PET-OMAD-S (machine-learned potential) gives a TiAg2(10-11) slab in P6/mmm, no. 191 (11.1 Å film) a surface formation energy of 1.5 J/m2.
GGA-PBEsol gives a slab model of the (10-10) surface of tin arsenide (SnAs) (about 10 Å thick) an a-axis length of 3.958 Å, a cell length b of 6.995 Å, a nearest-neighbor distance averaged over all atoms of 2.815 Å and a distance between the outermost atomic planes of 9.131 Å.
r²SCAN gives a (010) film of Cu2SnS3 (about 11 Å thick (on the ordered crystal's own axes), with Se for the outermost S) (remark: doubtful: the gap is so narrow that the bands may be crossed or inverted) a theoretical energy band gap of 0.1 eV.
HSE gives substitutional beryllium on the aluminum site (next to 3 C) in Al8C3N4 in R-3m, no. 166 (1 in 24) a ΔE_sub of 1.4 eV.
HSE gives IrGa4Al in I4/mcm, no. 140 a c33 of 270.3 GPa, a c44 of 20.19 GPa and a Voigt-Reuss-Hill Poisson ratio ν_VRH of 0.331.
r²SCAN gives a Cs5CuSb2(11-20) slab in R-3m, no. 166 (9.5 Å film) an ionization energy of 2.1 eV.
SCAN predicts that substitutional silicon on the germanium site in La4Ge3 in I-43d, no. 220 (1 in 12) has a N(E) within ~0.4 eV of E_F of 0.419 states/eV per atom.
r²SCAN gives a neutral scandium vacancy (site 4 of 5) in YSc5InN7 in Cm, no. 8 (28-atom cell) an average outward displacement of the defect's nearest neighbors of 0.167 Å and a displacement d_max of the most displaced host atom of 0.218 Å.